First-principles data

Within PBE+U, BiSbCrO₅ in P1̄ is found to have an energy of formation of -1.85 eV/atom. SnGe₃O₈ in C2/m (uniaxial strain ∥ [100]: +2%, transverse dimensions constant) was studied in GLLB-SC, where its hole mass (harmonic mean over directions) equals 1.569 m_e. Within r²SCAN, the Au-Cu-In compound Au₂CuIn in P4/mmm is found to have a refractive index at 589 nm of 1.656 and an extinction coefficient at 193 nm of 1.611. Within PBEsol+DMFT, Heusler FeCo₂Si is found to have a largest lasting moment of a d shell in the paramagnet of 2.482 μB and a largest instantaneous moment of a d shell of 2.696 μB.